DFT results

| Crystal | Case | Functional | Remark | Result |
|---|---|---|---|---|
| polar Pca2₁ ZrO2 containing Ho on 18.8% of cation sites together with compensating O-site vacancies on 4.69% of O sites | fully relaxed (zero stress), one Zr26Ho6O61 SQS realization, single ferroelectric domain, Voigt axes 1 ∥ long lattice vector and 3 ∥ P counted from fluorite | DFT-r2SCAN | not checked against measurements; the polar phase is strongly distorted; a more distorted form of the stress-free polar phase is lower | piezoelectric constant d33 -0.1 pm/V; piezoelectric constant d31 2.8 pm/V; piezoelectric constant d32 -1.7 pm/V; piezoelectric constant d15 4.6 pm/V; piezoelectric constant d24 13.5 pm/V; piezoelectric constant d33,f of a clamped film (along c) 0.00 pm/V |
| wz-ZnO with a cation-site Ca concentration of 50% | fully relaxed, single Zn24Ca24O48 SQS, single domain | DFT-r2SCAN | the same calculation in r2SCAN+rVV10 missed its lab check; uncertain, as one strain is very soft | piezoelectric constant d33 65.8 pm/V; piezoelectric constant d31 -23.4 pm/V; piezoelectric constant d15 -4.7 pm/V |
| polar orthorhombic (Pca21) HfO2 with Y on 3.12% of the cation sites and V on 3.12% of the cation sites | fully relaxed (zero stress), one Hf30YVO64 SQS realization, single ferroelectric domain, Voigt axes 1 ∥ long lattice vector and 3 ∥ P counted from fluorite | r²SCAN+rVV10 | not checked against measurements | piezoelectric constant d33 -2.1 pm/V; piezoelectric constant d31 -5.8 pm/V; piezoelectric constant d32 -2.1 pm/V; piezoelectric constant d15 -4.5 pm/V; piezoelectric constant d24 6.9 pm/V; piezoelectric constant d33,f of a clamped film (along c) -4.22 pm/V |
| cation-deficient wurtzite Zn0.67Mg0.33O with 2.08% of cation sites vacant to compensate Ga on 4.17% of cation sites | fully relaxed, single Zn29Mg16Ga2O48 SQS, single domain | DFT (LDA) | the same calculation in r2SCAN+rVV10 missed its lab check | piezoelectric constant d33 16.5 pm/V; piezoelectric constant d31 -7.4 pm/V; piezoelectric constant d15 -11.6 pm/V; piezoelectric constant d33,f of a clamped film (along c) 8.10 pm/V |
| polar orthorhombic (Pca21) Hf0.75Zr0.25O2 with Ge on 6.25% of the cation sites | stress-free, one quasi-random Hf23Zr7Ge2O64 cell, single domain, axis 1 the long one and 3 along the polarization as counted from fluorite | DFT-r2SCAN | not checked against measurements; uncertain, as one strain is very soft | piezoelectric constant d33 -2.3 pm/V; piezoelectric constant d31 -9.5 pm/V; piezoelectric constant d32 -1.0 pm/V; piezoelectric constant d15 -10.9 pm/V; piezoelectric constant d24 8.7 pm/V |
| polar Pca2₁ ZrO2 containing Ho on 12.5% of cation sites together with compensating O-site vacancies on 3.12% of O sites | fully relaxed (zero stress), one Zr28Ho4O62 SQS realization, single ferroelectric domain, Voigt axes 1 ∥ long lattice vector and 3 ∥ P counted from fluorite | DFT-r2SCAN | not checked against measurements; a more distorted form of the stress-free polar phase is lower | piezoelectric constant d33 -1.3 pm/V; piezoelectric constant d31 -0.4 pm/V; piezoelectric constant d32 -2.8 pm/V; piezoelectric constant d15 -0.4 pm/V; piezoelectric constant d24 11.0 pm/V; piezoelectric constant d33,f of a clamped film (along c) -2.35 pm/V |
| polar orthorhombic (Pca21) Hf0.5Zr0.5O2 with C on 1.56% of the anion sites and compensating vacancies on 1.56% of the O sites | stress-free, one quasi-random Hf16Zr16CO62 cell, single domain, axis 1 the long one and 3 along the polarization as counted from fluorite | DFT (LDA) | not checked against measurements | piezoelectric constant d33 -2.0 pm/V; piezoelectric constant d31 -0.7 pm/V; piezoelectric constant d32 -2.0 pm/V; piezoelectric constant d15 -0.8 pm/V; piezoelectric constant d24 11.1 pm/V; piezoelectric constant d33,f of a clamped film (along c) -2.95 pm/V |
| polar orthorhombic (Pca21) Hf0.5Zr0.5O2 with Mg on 3.12% of the cation sites and Ta on 6.25% of the cation sites | fully relaxed (zero stress), one Zr15Hf14Ta2MgO64 SQS realization, single ferroelectric domain, Voigt axes 1 ∥ long lattice vector and 3 ∥ P counted from fluorite | DFT-r2SCAN | not checked against measurements | piezoelectric constant d33 -1.7 pm/V; piezoelectric constant d31 -4.7 pm/V; piezoelectric constant d32 -2.2 pm/V; piezoelectric constant d15 -3.9 pm/V; piezoelectric constant d24 7.8 pm/V; piezoelectric constant d33,f of a clamped film (along c) -3.62 pm/V |
| C-substituted o-Hf0.5Zr0.5O2 (Pca2₁, polar) with C on 3.12% of anion sites and compensating vacancies on 3.12% of O sites | fully relaxed (zero stress), one Hf16Zr16C2O60 SQS realization, single ferroelectric domain, Voigt axes 1 ∥ long lattice vector and 3 ∥ P counted from fluorite | r²SCAN+rVV10 | not checked against measurements | piezoelectric constant d33 -0.9 pm/V; piezoelectric constant d31 -1.1 pm/V; piezoelectric constant d32 -2.0 pm/V; piezoelectric constant d15 -0.3 pm/V; piezoelectric constant d24 11.1 pm/V; piezoelectric constant d33,f of a clamped film (along c) -1.93 pm/V |
| polar orthorhombic (Pca21) Hf0.5Zr0.5O2 with Al on 3.12% of the cation sites and P on 3.12% of the cation sites | fully relaxed (zero stress), one Hf15Zr15AlPO64 SQS realization, single ferroelectric domain, Voigt axes 1 ∥ long lattice vector and 3 ∥ P counted from fluorite | r²SCAN+rVV10 | not checked against measurements; uncertain, as one strain is very soft | piezoelectric constant d33 -2.0 pm/V; piezoelectric constant d31 -4.0 pm/V; piezoelectric constant d32 -2.1 pm/V; piezoelectric constant d15 -4.4 pm/V; piezoelectric constant d24 7.5 pm/V |
| polar orthorhombic (Pca21) HfO2 with Sr on 3.12% of the cation sites, compensating vacancies on 1.56% of the O sites and uncompensated vacancies on 3.12% of the O sites | stress-free, one quasi-random Hf31SrO61 cell, single domain, axis 1 the long one and 3 along the polarization as counted from fluorite | DFT-PBEsol | not checked against measurements | piezoelectric constant d33 -2.8 pm/V; piezoelectric constant d31 -1.8 pm/V; piezoelectric constant d32 -2.1 pm/V; piezoelectric constant d15 -2.4 pm/V; piezoelectric constant d24 6.9 pm/V; piezoelectric constant d33,f of a clamped film (along c) -4.16 pm/V |
| polar Pca2₁ Hf0.25Zr0.75O2 containing Y on 6.25% of cation sites together with compensating O-site vacancies on 1.56% of O sites | fully relaxed (zero stress), one Zr23Hf7Y2O63 SQS realization, single ferroelectric domain, Voigt axes 1 ∥ long lattice vector and 3 ∥ P counted from fluorite | r²SCAN+rVV10 | not checked against measurements | piezoelectric constant d33 -2.5 pm/V; piezoelectric constant d31 -1.5 pm/V; piezoelectric constant d32 -3.1 pm/V; piezoelectric constant d15 -2.2 pm/V; piezoelectric constant d24 7.9 pm/V; piezoelectric constant d33,f of a clamped film (along c) -3.99 pm/V |
| polar orthorhombic (Pca21) Hf0.5Zr0.5O2 with La on 12.5% of the cation sites and Mo on 6.25% of the cation sites | stress-free, one quasi-random Hf13Zr13La4Mo2O64 cell, single domain, axis 1 the long one and 3 along the polarization as counted from fluorite | r²SCAN+rVV10 | not checked against measurements; uncertain, as one strain is very soft | piezoelectric constant d33 -4.3 pm/V; piezoelectric constant d31 -7.0 pm/V; piezoelectric constant d32 0.2 pm/V; piezoelectric constant d15 -3.1 pm/V; piezoelectric constant d24 10.6 pm/V |
| polar Pca2₁ HfO2 containing Ho on 6.25% of cation sites together with compensating O-site vacancies on 1.56% of O sites | fully relaxed (zero stress), one Hf30Ho2O63 SQS realization, single ferroelectric domain, Voigt axes 1 ∥ long lattice vector and 3 ∥ P counted from fluorite | DFT-HSE06 | not checked against measurements | piezoelectric constant d33 -1.6 pm/V; piezoelectric constant d31 -3.4 pm/V; piezoelectric constant d32 -1.6 pm/V; piezoelectric constant d15 -3.4 pm/V; piezoelectric constant d24 5.6 pm/V; piezoelectric constant d33,f of a clamped film (along c) -3.04 pm/V |
| polar orthorhombic (Pca21) HfO2 with Al on 3.12% of the cation sites and H on 1.56% of the anion sites | fully relaxed (zero stress), one Hf31AlO63H SQS realization, single ferroelectric domain, Voigt axes 1 ∥ long lattice vector and 3 ∥ P counted from fluorite | DFT-PBEsol | not checked against measurements | piezoelectric constant d33 -2.4 pm/V; piezoelectric constant d31 -3.0 pm/V; piezoelectric constant d32 -1.9 pm/V; piezoelectric constant d15 -3.1 pm/V; piezoelectric constant d24 7.5 pm/V; piezoelectric constant d33,f of a clamped film (along c) -3.91 pm/V |
| Be and Hf co-doped wurtzite GaN (4.17% and 4.17% of cation sites, respectively) | fully relaxed, single Ga44Be2Hf2N48 SQS, single domain | DFT-HSE06 | the same calculation in r2SCAN+rVV10 missed its lab check | piezoelectric constant d33 3.0 pm/V; piezoelectric constant d31 -1.5 pm/V; piezoelectric constant d15 -2.8 pm/V; piezoelectric constant d33,f of a clamped film (along c) 2.19 pm/V |
| Zn and Mo co-doped wurtzite GaN (37.5% and 12.5% of cation sites, respectively) | fully relaxed, single Ga24Zn18Mo6N48 SQS, single domain | DFT-HSE06 | the same calculation in r2SCAN+rVV10 missed its lab check; only r2SCAN+rVV10 found the lowest electronic state | piezoelectric constant d33 2.9 pm/V; piezoelectric constant d31 -1.2 pm/V; piezoelectric constant d15 -1.6 pm/V; piezoelectric constant d33,f of a clamped film (along c) 2.11 pm/V |